According to HSE03, LuZn4 (space group I4/mmm) has a density of electronic states g(E) within roughly 0.2 eV on either side of the Fermi level of 0.245 states/eV per atom.

At the PBEsol level, ordered Zr0.5Ti0.5Ag4 (space group C2/m) shows a density of electronic states g(E) within roughly 0.2 eV on either side of the Fermi level of 0.497 states/eV per atom, a Hill-averaged shear modulus GH of 39.23 GPa, a Young's modulus E in the Hill approximation of 106.4 GPa, a Poisson's ratio from the Hill-averaged bulk and shear moduli of 0.356, a longitudinal acoustic velocity (polycrystalline average) of 4.233 km/s and a shear sound speed (polycrystalline) of 2.001 km/s.